According to r²SCAN, CaPd3Se4 (space group Pm-3n) has a net spin moment of 0.00 μB per atom.
At the r²SCAN level, orthorhombic Li4Nd3Ge4 (lithium neodymium germanide) (space group Immm, No. 71) (remark: 4f moments left out) shows a net spin moment of 0.00 μB per atom.
At the r²SCAN+U level, triclinic Cu3Ta2O8 (copper tantalum oxide) (space group P-1, No. 2) shows a net spin moment of 0.00 μB per atom.
At the r²SCAN level, orthorhombic MnFeNi2B3 (manganese iron nickel boride) (space group Pnma, No. 62) shows a net spin moment of 0.00 μB per atom.
At the r²SCAN level, MnTe (space group F-43m) shows a net spin moment of 0.00 μB per atom.
According to r²SCAN, tetragonal sodium metaaluminate (space group I-42d, No. 122) has a net spin moment of 0.00 μB per atom.
At the optB88-vdW level, Ta3Nb3Te8 (space group P-6) shows a net spin moment of 0.00 μB per atom.
At the r²SCAN level, orthorhombic MgAl3GeN5 (space group Pmn21, No. 31) shows a net spin moment of 0.00 μB per atom.
At the r²SCAN level, tetragonal Ti4Ir3 intermetallic (space group I4/mmm, No. 139) (remark: the magnetic order is undecided) shows a net spin moment of 0.10 μB per atom.
According to r²SCAN, monoclinic YSb3Se6 (space group Pm, No. 6) has a net spin moment of 0.00 μB per atom.
According to r²SCAN, tetragonal ZnCoS2 (zinc cobalt sulfide) (space group I-42d, No. 122) has a net spin moment of 0.00 μB per atom.
At the r²SCAN+rVV10 level, tetragonal Ba4SrSn5O15 (barium strontium tin oxide) (space group P4/mmm, No. 123) shows a net spin moment of 0.00 μB per atom.
According to HSE, CaB6O4N4 (space group C2/c) has a net spin moment of 0.00 μB per atom.
At the r²SCAN+D4 level, Hg3O (space group P3121) shows a net spin moment of 0.00 μB per atom.
At the r²SCAN+rVV10 level, Sr4PbTe5 (space group R-3m) shows a net spin moment of 0.00 μB per atom.
According to HSE, rhombohedral GeAsTe3 (space group R-3, No. 148) has a net spin moment of 0.00 μB per atom.